Simulation summary

KNb2O5 (space group Cmmm)
functional: r2SCAN
net magnetic moment μ: 0.00 μB per atom